Formula & Case & Theory & Remark & Result \\
\hline
a-Ga-Zn-O (cation ratio Ga:Zn = 1:2) & Zn atom (bonded to 3 O and 1 H; to 4 O without the defect; 2.12 Å from the defect) at an O vacancy holding one H (charge +1; as H on metal; the missing O was bonded to 1 Ga and 3 Zn; nearest metals Ga at 1.7 Å, Zn at 2.2 Å, Zn at 2.3 Å, Zn at 2.6 Å and Zn at 3.4 Å) & r2SCAN & such values missed their lab check; a learned potential made the glass & ⁶⁷Zn quadrupolar coupling constant C_Q 42.6 MHz; quadrupolar asymmetry parameter η$_{Q}$ 0.26 \\
a-Ga-Zn-O (cation ratio Ga:Zn = 2:1) & Zn atom (bonded to 4 O; 1.88 Å from the defect) at an O vacancy (charge +2; the missing O was bonded to 2 Ga and 1 Zn; nearest metals Zn at 1.9 Å, Ga at 2.5 Å, Ga at 2.8 Å, Ga at 2.8 Å and Ga at 3.2 Å) & LAK on r2SCAN geometries & such values missed their lab check; a learned potential made the glass & ⁶⁷Zn quadrupolar coupling constant C_Q 8.2 MHz \\